With r2SCAN+rVV10, we obtain for the reaction Zn-O + NH3 → Zn-NH2 + H-O of one molecule with one Zn-O bond in ZnSnO3 (amorphous) (representative Zn–O bond of 2.09 Å, attacked Zn 4-coordinated by O, leaving O bonded to 2 Sn and 1 Zn at 95° and 140° to the bond, product state) (remark: a learned potential made the glass; other bonds change too) an internuclear distance r between the attacked zinc and the leaving oxygen of 3.17 angstrom, a d(Zn–N) between the attacked atom and the N from the molecule of 1.98 angstrom, a distance d(N–H) between the molecule's N and the H being transferred of 2.88 angstrom and a leaving O–transferred H separation of 1.00 angstrom.